At the HISS level, chalcopyrite CdSiAs2 (space group I-42d) (+2% biaxial strain in the (100) plane) shows a volume of 24.1 Å³ per atom.

According to r²SCAN, KIn4I5 (space group I4/m) (remark: without LO-TO splitting) has a highest zone-center phonon frequency of 114 cm⁻¹.

At the GGA-PBEsol level, Ti3Rh5 (space group P4/mmm) shows a calculated band gap of 0.00 eV.

According to optB88-vdW, Ir7Rh2 (space group P-31m) has a density of states within about 0.2 eV of the Fermi level of 1.085 states/eV per atom.

According to SevenNet-0+D3(BJ) (machine-learned potential), BaCaSn2O6 (space group Imm2) has a volume of 13.7 Å³ per atom.

According to MACE-MPA-0 (machine-learned potential), PtIn2 (space group Fm-3m) (+0.75% uniaxial strain along [110]) has a lowest optical phonon at the zone centre (negative if imaginary) of 124.4 cm⁻¹.

According to HISS+SOC, stannite Cu2CdSiTe4 (space group I-42m) has a volume of 28.0 Å³ per atom.

According to r2SCAN+rVV10, SnPbGe2Te6 (space group P312) has a density of states within about 0.2 eV of the Fermi level of 0.282 states/eV per atom.